Within MACE-MPA-0 (machine-learned potential), ordered In₀.₅Ga₀.₅N (space group P3m1) ([112̄0] axis strained uniaxially by +1%) is found to have a volume of 14 Å³/atom. Zr₃Ge₃N₈ (space group C2) (+1% (100) biaxial strain) was studied in B3LYP, where its theoretical band gap equals 3.1 eV. Within PET-OMat-S (machine-learned potential), HfVN₂ (space group P4/mmm) (remark: not the ground state) is found to have a bulk modulus of 239 GPa. W₂CoNi (space group Pmmm) was studied in GGA-PBEsol (remark: doubtful: it includes the strain energy of another functional's geometry), where its energy of formation equals 0.0 eV/atom. Mg₆LuSc (space group P6̄m2) was studied in GGA-PBE (remark: doubtful: the cell isn't fully relaxed), where its volume equals 24 Å³/atom. Within EAM (force field), Mo2CuNiAl8 (space group P4/mmm) (-2.4% biaxial strain in the (100) plane) is found to have a volume of 20 Å³/atom. VPt₃Se₈ (space group P3̄m1) ([11̄00] axis strained uniaxially by +2%) was studied in PBE+D3(BJ), where its density of states within about 0.4 eV of the Fermi level equals 0.387 states/eV per atom, its spin polarisation near the Fermi level equals 42.74 %, its largest spin moment on one atom equals 1.595 μB, its energy relative to the unstrained cell equals 2.502 meV/atom and its uniaxial stress, positive in tension equals 2.112 GPa. Cd₂SbBr (space group P3m1) (fixed Cd₂AsBr cell) was studied in LDA, where its theoretical band gap equals 0.0 eV. NaBaHfBiO6 (space group P4/nmm) was studied in GGA-PBE, where its energy relative to the F-43m order equals -4.040 meV/atom. Ta₃AlC₂ (space group P6₃/mmc) (-1.2% (101̄0) biaxial strain) was studied in PET-OMat-S (machine-learned potential), where its energy relative to the unstrained cell equals 5.370 meV/atom and its mean in-plane stress, positive in tension equals -5.388 GPa. Within GGA-PBE, PbAs2O6 (space group P-31m) (at 10 GPa) is found to have a theoretical smallest direct gap of 2.360 eV. Hf₃Ge₃N₈ (space group R3) was studied in GLLB-SC, where its theoretical band gap equals 2.4 eV.